First-principles data

N31Ti24 [C2/m] / r2SCAN meta-GGA / modulus of rigidity (G) 88 GPa / modulus of elasticity in tension 225 GPa